## Sr₂PtPd₃ (R3̄m, no. 166)
optB86b-vdW results
density of states within about 0.2 eV of the Fermi level: 0.540 states/eV per atom

## ordered Zn₀.₂₅Hg₀.₇₅S (P4̄3m, no. 215)
ωB97X results
calculated band gap: 5.25 eV